| compound | symmetry | system | functional | result |
|---|---|---|---|---|
| NaCrTiO4 | P2_1/m, monoclinic | - | DFT-r2SCAN | total magnetic moment per atom 0.00 μB/atom |
| CsZr2(AsO4)3 | P213 | - | DFT-HSE06 | theoretical min. direct gap 6.45 eV |
| BaTiN2 | P3_121, trigonal | - | DFT-r2SCAN | G-modulus 55 GPa; elastic modulus 140 GPa |
| ordered Sr0.5Ca0.5Mg2N2 | P-3m1, trigonal | - | DFT-HSE06 | theoretical E_gap 3.07 eV |
| Th2CuAu3 | P6/mmm, hexagonal | - | DFT-PBEsol | density ρ 14.58 g/cm3; ΔE vs. competing phases 5 meV atom⁻¹; density of states at the Fermi energy 0.60 per eV per atom |
| Ir4Zn3Ga | Im-3m | (211) surface | DFT-r2SCAN | vacuum work function 4.88 eV |
| CsIr2B2 | P4/mmm, tetragonal | - | r2SCAN+rVV10 | density ρ 9.15 g/cm3; ΔE vs. competing phases 445 meV atom⁻¹; cohesive energy 5.53 eV atom⁻¹; density of states at the Fermi energy 0.56 per eV per atom |
| Sr2SnTe4 | Ama2, orthorhombic | - | r2SCAN+rVV10 | formation enthalpy -1.20 eV atom⁻¹ |